formula & symmetry & case & theory & remark & result & experiment \\
\hline
cubic nickel (Ni) & Fm$\bar{3}$m & - & PBE+SOC & - & N(E) within ~0.2 eV of E$_F$ 1.591 states/eV per atom; ⟨v$_F$⟩ 2.929 10⁵ m/s; maximum atom-resolved spin moment 0.671 μ_B & ordered moment 0.6 μB (fcc, for Ni, 0 K, neutron diffraction) \\
WZrSeTe3 & P3m1 & - & r²SCAN+rVV10 & - & N(E) within ~0.2 eV of E$_F$ 0.249 states/eV per atom & - \\
trigonal VZrHfN$_3$ & P3m1 & +4.5% shear deformation between [11$\bar{2}$0] and [0001] & GGA-PBEsol & doubtful & N(E) within ~0.2 eV of E$_F$ 0.505 states/eV per atom & - \\
antiperovskite Sc3InN & Pm-3m & - & LDA & - & N(E) within ~0.2 eV of E$_F$ 0.437 states/eV per atom; polycrystalline shear modulus in the Voigt-Reuss-Hill approximation 94.52 GPa; Young's modulus (Voigt–Reuss–Hill average) 226.2 GPa; C$_{11}$ 255.2 GPa; C$_{12}$ 58.83 GPa; C$_{44}$ 92.15 GPa & - \\
orthorhombic NiCo$_3$Fe$_4$ & Cmmm & uniaxial ε_[010] = +1.5%, ε$_⊥$ = 0 & GGA-PBEsol & - & N(E) within ~0.2 eV of E$_F$ 1.009 states/eV per atom; spin polarization around the Fermi energy -69.73 %; maximum atom-resolved spin moment 2.833 μ_B & - \\
cubic SnNi$_2$Mo & Fm$\bar{3}$m & - & LDA & - & N(E) within ~0.2 eV of E$_F$ 1.343 states/eV per atom; ⟨v$_F$⟩ 2.197 10⁵ m/s; spin polarization around the Fermi energy 16.55 %; maximum atom-resolved spin moment 0.347 μ_B & - \\
ordered Sn$_{0.5}$Ge$_{0.5}$Te$_2$ & - & nanosheet & revPBE & - & N(E) within ~0.2 eV of E$_F$ 0.624 states/eV per atom & - \\
zirconium thallium carbide MAX phase & - & +3% (11$\bar{2}$0) biaxial strain & GGA-PBEsol & - & N(E) within ~0.2 eV of E$_F$ 0.297 states/eV per atom; average in-plane stress (tensile positive) 7.452 GPa & - \\